{"formula": "MgZn4CdO6", "sg": "P3m1", "xc": "DFT-PBE", "m_h* (harmonic average over directions) [mₑ]": 0.515, "excess enthalpy over a mechanical mixture of P3m1 MgZn5O6 and P3m1 MgCd5O6 [meV/atom]": 18.23}
{"formula": "CdZn4S5", "sg": "R3m", "xc": "DFT-PBEsol", "m_h* (harmonic average over directions) [mₑ]": 0.511, "Voigt–Reuss–Hill shear modulus [GPa]": 28.92, "Young's modulus E in the Hill approximation [GPa]": 76.73, "elastic stiffness coefficient c11 [GPa]": 112.7, "elastic stiffness coefficient c12 [GPa]": 56.45}
{"formula": "tetragonal PtZnO2", "sg": "P4/nmm, No. 129", "case": "2D sheet, 2L", "xc": "LAK", "m_h* (harmonic average over directions) [mₑ]": 1.399}
{"formula": "monoclinic LiTaO3", "sg": "C2/m, No. 12", "xc": "DFT (LDA)", "remark": "doubtful", "m_h* (harmonic average over directions) [mₑ]": 1.641}
{"formula": "orthorhombic ordered Ga0.5Al0.5Sb0.5As0.5", "sg": "I212121, No. 24", "xc": "optB88-vdW", "m_h* (harmonic average over directions) [mₑ]": 0.095, "excess enthalpy over a mechanical mixture of P-4m2 GaAlAs2 and P-4m2 GaAlSb2 [meV/atom]": 15.31}
{"formula": "orthorhombic ordered SrHf0.25Zr0.25Ti0.5O3", "sg": "Pmm2, No. 25", "xc": "DFT-r2SCAN", "remark": "doubtful", "m_h* (harmonic average over directions) [mₑ]": 1.346}
{"formula": "trigonal CdH2O2", "sg": "P-3m1, No. 164", "case": "2D sheet, 4L", "xc": "optB88-vdW", "remark": "doubtful", "m_h* (harmonic average over directions) [mₑ]": 1.087}
{"formula": "monoclinic ordered W0.5Mo0.5STe", "sg": "Cm, No. 8", "case": "2D sheet, 2L", "xc": "rev-vdW-DF2", "m_h* (harmonic average over directions) [mₑ]": 1.816}
{"formula": "Al2PAs", "sg": "R3m", "xc": "DFT (LDA)", "m_h* (harmonic average over directions) [mₑ]": 0.270}
{"formula": "β-V2O5", "sg": "P21/m", "case": "sheet, 2 layers", "xc": "PBE+D3(BJ)", "remark": "doubtful", "m_h* (harmonic average over directions) [mₑ]": 3.196}
{"formula": "CdInGaO4", "sg": "R3m", "xc": "DFT-PBEsol", "m_h* (harmonic average over directions) [mₑ]": 1.335}
{"formula": "ZnCd3S3Se", "sg": "Amm2", "xc": "DFT-PBE", "m_h* (harmonic average over directions) [mₑ]": 0.270, "Voigt–Reuss–Hill shear modulus [GPa]": 19.31, "Young's modulus E in the Hill approximation [GPa]": 51.76, "largest normal-mode wavenumber at the simulation cell's Brillouin-zone center [1/cm]": 284.6, "excess enthalpy over a mechanical mixture of Amm2 Zn4S3Se and Amm2 Cd4S3Se [meV/atom]": 6.175, "Poisson's ratio (Hill)": 0.340}
{"formula": "monoclinic ordered WS0.5Se1.5", "sg": "P2/m, No. 10", "case": "2D sheet, 1-layer", "xc": "GLLB-SC", "m_h* (harmonic average over directions) [mₑ]": 0.445}
{"formula": "rhombohedral BiSbSTe2", "sg": "R3m, No. 160", "xc": "r²SCAN+D4", "m_h* (harmonic average over directions) [mₑ]": 0.135}
{"formula": "monoclinic BaSeS3", "sg": "P21/m, No. 11", "xc": "DFT-PBEsol", "m_h* (harmonic average over directions) [mₑ]": 0.607}
{"formula": "monoclinic Al4In2PAs5", "sg": "Pm, No. 6", "xc": "DFT-PBEsol", "m_h* (harmonic average over directions) [mₑ]": 0.192, "excess enthalpy over a mechanical mixture of Pm In6PAs5 and Pm Al6PAs5 [meV/atom]": 11.51}